{"formula": "In6AsSb5", "sg": "P4mm, No. 99", "xc": "DFT (PBEsol)", "remark": "doubtful", "density of electronic states g(E) within roughly 0.4 eV on either side of the Fermi level [states/eV per atom]": 0.361}
{"formula": "Cu4C4N4SeS3", "sg": "Cm, No. 8", "xc": "PET-OMAD-S (machine-learned potential)", "volume [Å³ per atom]": 17}